Computed values

Formula & Space group & Theory & Result \\
\hline
Hf$_4$Ru$_7$Ge$_6$ & No. 229 & r2SCAN & volume 16 Å³/atom \\
NiPt2Sn4 & R-3m & r2SCAN & electrons per atom (filled shells, Sn 5p) 2.5; band centre from the Fermi level (filled shells, Sn 5p) -3.81 eV \\
La$_3$Ga$_3$Al$_8$ & No. 71 & r2SCAN & shear modulus 46.8 GPa; Young's modulus 115 GPa; Poisson ratio 0.22; density 4.75 g/cm³; hydrostatic bulk modulus 69.4 GPa; universal anisotropy index 0.30 \\
Sc$_2$ZrN & No. 71 & r2SCAN & colour CIELAB (L*) 76; colour CIELAB (a*) -2; colour CIELAB (b*) 5; colour CIELAB (C*) 5 \\
La$_2$MgPd$_3$Al$_4$ & No. 115 & r2SCAN & reflectance (450 nm) 52 %; reflectance (550 nm) 56 %; reflectance (633 nm) 57 %; reflectance (650 nm) 59 % \\
Mg$_2$In$_2$SeS$_4$ & No. 164 & r2SCAN+SOC & r2SCAN gap with the coupling 0.83 eV \\
Mg$_6$Pt$_5$Cu & No. 10 & r2SCAN & mean Bader basin volume (Mg) 5.2 Å³; mean Bader basin volume (Pt) 27.1 Å³; mean Bader basin volume (Cu) 18.3 Å³ \\
Na$_4$Mn$_3$TaS$_8$ & No. 166 & r2SCAN & energy of formation -1.2 eV/atom \\
Mn$_3$Ni$_{12}$Zn & No. 123 & r2SCAN & volume 11 Å³/atom \\
Ba2As2Te5 & P21 & r2SCAN+rVV10 & mean electron mass 0.53 m_e \\
Zn4Ga5Al & P-1 & r2SCAN & elastic constant (C44) 19.5 GPa; elastic constant (C55) 28.9 GPa; elastic constant (C66) 27.3 GPa; elastic constant (C14) -0.8 GPa; elastic constant (C15) 13.0 GPa; elastic constant (C16) -1.5 GPa \\
Sr$_4$GeTe$_5$ & No. 79 & r2SCAN+rVV10 shifted to the HSE06 gap & refractive index at 589 nm (across c) 2.97; refractive index at 589 nm (along c) 2.82 \\
BaUTiO$_6$ & No. 14 & r2SCAN & nearest neighbours (Ti–O) 1.71 Å; nearest neighbours (U–O) 1.85 Å; nearest neighbours (Ba–O) 2.67 Å \\
CsInMo2O8 & P-3m1 & r2SCAN & mean Bader charge (Cs) 0.91 e; mean Bader charge (In) 2.13 e; mean Bader charge (Mo) 2.74 e; mean Bader charge (O) -1.07 e \\
Hf$_2$Cu$_2$Ga$_3$ & No. 12 & r2SCAN & plasma frequency 4.13 eV; rms Fermi velocity 5.38 ×10⁵ m/s; resistivity times mean free path 16.3 ×10⁻¹⁶ Ω m²; lowest plasma frequency 3.45 eV; highest plasma frequency 4.61 eV; resistivity times mean free path along best axis 13.6 ×10⁻¹⁶ Ω m² \\
Y$_2$Cu$_4$GaAl$_3$ & No. 115 & r2SCAN & shear modulus 41.3 GPa; Young's modulus 109 GPa; Poisson ratio 0.32; density 5.69 g/cm³; hydrostatic bulk modulus 101 GPa; universal anisotropy index 0.23 \\
CsLiUBr$_6$ & No. 163 & r2SCAN+U & other spins edge below the valence band top 0.83 eV; other spins edge above the conduction band bottom 1.01 eV \\
nickelboussingaultite ((NH$_4$)$_2$Ni(SO$_4$)$_2$·6H$_2$O) & - & r2SCAN+U+rVV10 & electrons per atom (filled shells, N 2p) 4.2; band centre from the valence band top (filled shells, N 2p) -6.94 eV; electrons per atom (filled shells, H 1s) 0.4; band centre from the valence band top (filled shells, H 1s) -7.15 eV; electrons per atom (filled shells, Ni 3d) 8.2; band centre from the valence band top (filled shells, Ni 3d) -1.68 eV \\
YMgRhIn$_3$ & No. 51 & r2SCAN & mean Bader basin volume (Y) 18.0 Å³; mean Bader basin volume (Mg) 6.3 Å³; mean Bader basin volume (Rh) 25.1 Å³; mean Bader basin volume (In) 26.8 Å³ \\
Sr3Ru2Sn7 & Cmmm & r2SCAN & elastic constant (C44) 13.5 GPa; elastic constant (C55) 27.0 GPa; elastic constant (C66) 20.3 GPa \\
MoFe$_5$Pt$_6$ & No. 71 & r2SCAN & electrons per atom (filled shells, Mo 4d) 5.2; band centre from the Fermi level (filled shells, Mo 4d) -3.38 eV; electrons per atom (filled shells, Fe 3d) 6.5; band centre from the Fermi level (filled shells, Fe 3d) -3.30 eV; electrons per atom (filled shells, Pt 5d) 9.0; band centre from the Fermi level (filled shells, Pt 5d) -4.05 eV \\
Ag$_6$AlSb & No. 123 & r2SCAN & interband ε2 (3 eV) 11; interband ε2 (5 eV) 5.0 \\
Ca$_3$ZnIn$_2$ & No. 65 & r2SCAN & interband ε2 (3 eV) 7.9; interband ε2 (5 eV) 4.5 \\
C$_{30}$H$_{44}$N$_2$O$_4$ & No. 2 & r2SCAN+rVV10 & mean Bader charge (C) 0.16 e; mean Bader charge (H) 0.04 e; mean Bader charge (O) -1.19 e; mean Bader charge (N) -0.86 e \\